r2SCAN+rVV10 run on phosphorus-substituted AlN in the wurtzite structure at an anion-site concentration of 4.17%, stress-free, Al48P2N46 cell, single domain (remark: this method missed its lab check) finished: piezoelectric constant d33 = 5.2 pm/V, piezoelectric constant d31 = -2.0 pm/V, piezoelectric constant d15 = -2.5 pm/V, piezoelectric constant d33,f of a clamped film (along c) = 4.07 pm/V
DD-PBE0 on HSE06 geometries run on 4H-silicon carbide, cobalt interstitial, 4H polytype, charge +1, spin 1, about C3v symmetry finished: net spin on all the C atoms = 0.23 electrons, net spin on all the Co atoms = 1.62 electrons, net spin on all the Si atoms = 0.15 electrons